DFT results

Q: What does ωB97M-V//ωB97X-D3(BJ) give for gaseous ZrF3Cl (name: chlorotrifluorozirconium) (remark: not checked against measurements)?
A: The adiabatic IP is 11.86 eV, the adiabatic electron affinity EA_ad is 0.87 eV and the VDE of the anion is 2.03 eV.